Simulation summary

- ordered Cd0.4Zn0.6S0.2Te0.8 (11-20) in R3m, 4.3 Å film: HISS ionisation energy 6.36 eV
- MgBaO2 (001) in Pnma, 12.0 Å film: PBEsol ionisation energy 4.91 eV
- HfS2 in R-3m, 2D slab, 4 layers: HSE12 ionisation energy 7.19 eV
- ordered Mg0.4Zn0.6Se0.8Te0.2 (11-20) in R3m, 6.2 Å film: HSEsol+SOC ionisation energy 6.20 eV
- CsH2N, film with its surfaces parallel to the (110) planes, about 10 Å thick (on the ordered crystal's own axes): optB88-vdW ionisation energy 2.77 eV
- CdAuCs2O (010) in P2_1/m, 9.7 Å film: HSE06 ionisation energy 2.52 eV
- Ag2SrTe2 (110) in C2/c, 9.7 Å film: HSE06 ionisation energy 5.01 eV
- Cu2SrSiS4 (100) in I-42m, 15.3 Å film: r2SCAN ionisation energy 4.88 eV
- SC16 GaAs (001), 10.4 Å film: WC ionisation energy 4.80 eV; vs experiment: GaAs (F-43m): ionisation energy = 5.55 eV ((001) face, c(2x8) reconstruction, work function plus Fermi level position)
- ZnCaO2 (10-10) in P3_121, 15.7 Å film: HSE06 ionisation energy 5.53 eV
- V2O5 in P2_1/c, 2D slab, 2 layers: rVV10 ionisation energy 8.81 eV
- CdBr2, Tl substituting for Cd in a sheet, 1 in 12: HSE06 ionisation energy 6.65 eV
- SiSn in P63mc, (11-20) surface, 6.3 Å film, hydrogen-capped: r2SCAN+rVV10 ionisation energy 5.21 eV
- MgCdZnS3 in P63mc, (10-10) surface, 3.4 Å film: LDA ionisation energy 4.88 eV
- ZnCdMgTe3 (100) in Imm2, 8.9 Å film: r2SCAN ionisation energy 5.66 eV
- ordered Sn0.25Ge0.75Se0.75Te0.25 (010) in Cm, 6.1 Å film: r2SCAN ionisation energy 5.22 eV
- BaSrSi in F-43m, (110) surface, 13.6 Å film: r2SCAN+SOC ionisation energy 2.63 eV
- CdK2SiTe4 (100) in I-42m, 12.7 Å film: PBEsol ionisation energy 5.29 eV
- AuBa2P (11-20) in R-3m, 9.3 Å film: PBEsol ionisation energy 3.23 eV
- CmCl3 (0001) in P6_3/m, 10.3 Å film: HISS ionisation energy 8.20 eV
- Ag2BaGeS4 (001) in I222, 4.0 Å film: PBEsol ionisation energy 5.68 eV
- Ga3B2NP4 (11-20) in R3m, 5.2 Å film: HISS+SOC ionisation energy 5.95 eV
- UNa4O5 (001) in I4/m, 6.9 Å film: r2SCAN+D3(BJ) ionisation energy 4.08 eV
- MgHN (110) in Ama2, 3.5 Å film: HISS ionisation energy 5.64 eV